Calculated properties

Q: What does r2SCAN+D3(BJ)-ATM give for HgCdPdRb2Cl8 (Cm) (remark: doubtful: the cell and its end members may not have kept one structure)?
A: The energy of mixing from Rb2PdHg2Cl8 and Rb2PdCd2Cl8 in the C2/m structure is 4.831 meV/atom.